MgN4Zr3 (space group #139), dilute Co impurity
functional: DFT-r2SCAN
dissolution energy of cobalt: 0.88 eV
dissolution energy of cobalt at saturation: 0.88 eV
volume change per Co solute atom: -1.0 Å3

Si4Ti5 (space group #62), dilute Co impurity
functional: DFT-r2SCAN
dissolution energy of cobalt: 0.21 eV
dissolution energy of cobalt at saturation: 0.90 eV
volume change per Co solute atom: -7.7 Å3